Computed values

GGA-PBEsol run on Mg5S3Se2 (space group Immm) finished: ΔE_f = -1.39 eV atom⁻¹
r²SCAN run on In3Al2Sb4As (space group #44) finished: ΔE_f = -0.27 eV atom⁻¹
r²SCAN run on Cu2In5 (space group #12) (remark: doubtful: it includes the strain energy of another functional's geometry) finished: ΔE_f = 0.11 eV atom⁻¹
rSCAN run on TaMo2Si3C6 (space group #156) (remark: doubtful: it includes the strain energy of another functional's geometry) finished: ΔE_f = 0.01 eV atom⁻¹
HSE run on Ag2Cu5 (space group #139), initial space group: Immm finished: ΔE_f = 0.04 eV atom⁻¹
HSE run on SnMgSe2 (space group #26) finished: ΔE_f = -0.84 eV atom⁻¹
GGA-PBEsol run on Ag2MgSnSe2Te2 (space group #5) finished: ΔE_f = -0.34 eV atom⁻¹
r2SCAN+D3(BJ) run on C4H8N10S8 (space group #2) finished: ΔE_f = 0.17 eV atom⁻¹
DFT-LDA run on MgVO3 (space group #63) (remark: doubtful: it includes the strain energy of another functional's geometry) finished: ΔE_f = -2.84 eV atom⁻¹
r2SCAN+rVV10 run on Ga4NP2Sb (space group P3m1) (remark: doubtful: it includes the strain energy of another functional's geometry) finished: ΔE_f = -0.18 eV atom⁻¹
PET-OMAD-S (machine-learned potential) run on Al2B5N4P3 (space group #44) finished: ΔE_f = -0.43 eV atom⁻¹
r²SCAN run on TaMoN2 (space group #25), Pmm2 ordering, 33% unlike pairs finished: ΔE_f = -0.86 eV atom⁻¹